We ran a calculation of effective masses (r2SCAN on HSE06+D3's structure, without spin-orbit coupling) on SnGeI4 in P2/c and found that its mh* along the lightest direction is 0.54 m_0, its highest hole effective mass in any crystal direction is 1.51 m_0, its energy separation to the next band at the valence band maximum is 0.35 eV, its minimum CB to CB+1 separation ΔE_min around the CBM is 0.42 eV, its minimum VB1–VB2 splitting over states near the VBM is 0.07 eV and its energy of the lowest opposite-spin conduction state above the conduction band minimum is 0.00 eV. When Sr₅LaAlSi₅ in #38 is calculated with r2SCAN, the average volume per atom is 28.1 A^3/atom. When Ir2BeB2 in I4/mmm is calculated with r2SCAN, the average volume per atom is 9.9 A^3/atom. When CaPt₂Si in #140 is calculated with r2SCAN, the net magnetic moment μ is 0.00 μB per atom. We ran HSE06 on C3N4 in Cmcm and found that its computed minimum direct band gap is 2.59 eV. When AgMgCl₃ in #63 is calculated with r2SCAN (remark: without LO-TO splitting), the maximum zone-center phonon frequency (no LO-TO splitting) is 314 1/cm. When MgBe₄S₅ in #82 is calculated with r2SCAN, at 300 K with vibrations, the r2SCAN volume at 300 K including vibrational effects is 16.06 A^3/atom. We ran PBEsol with the coupling to phonons on Li3Be2GeSi in R3m and found that its linear specific heat coefficient is 5.36 mJ/(mol K²).